gaseous BMe2(acac), name: (acetylacetonato)dimethylborane by ωB97M-V//ωB97X-D3(BJ) => C(2p) character of the attached electron's orbital at the anion's equilibrium geometry 66 %, O(2p) character of the attached electron's orbital at the anion's equilibrium geometry 20 %, H(1s) character of the attached electron's orbital at the anion's equilibrium geometry 9 %, fraction of the relaxed anion's excess-electron orbital outside the occupied free-atom shells 4 %, rms radius of the anion orbital holding the extra electron after geometry relaxation 2.0 Å
gaseous GaCl2(hfac), name: dichloro(hexafluoroacetylacetonato)gallium by ωB97M-V//ωB97X-D3(BJ) => C(2p) character of the attached electron's orbital at the anion's equilibrium geometry 65 %, O(2p) character of the attached electron's orbital at the anion's equilibrium geometry 26 %, F(2p) character of the attached electron's orbital at the anion's equilibrium geometry 5 %, rms radius of the anion orbital holding the extra electron after geometry relaxation 1.9 Å